First-principles data

We ran a study of an altermagnet's splitting in HSE06 (with r²SCAN+U's k-mesh correction) on NiMn2F6 in P42/mnm, #136 (remark: from a coarse k-mesh) and found that its average altermagnetic spin splitting (HSE06) is 0.052 eV.
When MgMn3O4 in P-4m2, #115 is calculated with DFT (PBE), the formation enthalpy is -1.7 eV/atom.